{"formula": "full-Heusler Mn₂VSi", "xc": "DFT (r2SCAN)", "DOS at the Fermi level [per eV per atom]": 0.44}
{"formula": "tetragonal FeNiRh", "sg": "No. 107", "xc": "DFT (r2SCAN)", "Drude plasma frequency [eV]": 5.25, "√⟨v_F²⟩ [×10⁵ m/s]": 3.43, "figure of merit ρ_0λ [×10⁻¹⁶ Ω m²]": 11.2, "smallest principal plasma frequency [eV]": 5.13, "maximum plasma energy ħω_p [eV]": 5.48, "product of bulk resistivity and mean free path (ρ_0λ) along the optimal axis [×10⁻¹⁶ Ω m²]": 10.8}